DFT results

According to r2SCAN+rVV10, for its lowest face, Ca4In2N in Cmmm has a surface formation energy per unit area of 0.90 J m-2 and a workfunction ϕ of 3.01 eV.

According to r2SCAN, for its lowest face, LiP4 in C2/m, #12 has a surface formation energy per unit area of 0.17 J m-2 and an ionisation potential (IP) of the facet of 4.01 eV.

According to r2SCAN+rVV10, for its lowest face, Na2KPO4 in I-42m, #121 has a surface formation energy per unit area of 0.57 J m-2 and an ionisation potential (IP) of the facet of 4.37 eV.

According to r2SCAN+rVV10, for its lowest face, ZrPbCl2 in P-6m2, #187 has a surface formation energy per unit area of 0.13 J m-2 and a workfunction ϕ of 4.15 eV.

At the r2SCAN, for its lowest face level, CuNb10Ti in P4mm, #99 shows a surface formation energy per unit area of 1.95 J m-2 and a workfunction ϕ of 3.97 eV.

According to r2SCAN, for its lowest face, KBeB3N4 in Pmma has a surface formation energy per unit area of 0.33 J m-2 and an ionisation potential (IP) of the facet of 1.85 eV.

At the r2SCAN+rVV10, for its lowest face level, ThSbN in P4/nmm shows a surface formation energy per unit area of 0.86 J m-2 and a workfunction ϕ of 3.80 eV.

At the r2SCAN+rVV10, for its lowest face level, Cu2BaAs2 in I4/mmm, #139 shows a surface formation energy per unit area of 0.65 J m-2 and a workfunction ϕ of 3.49 eV.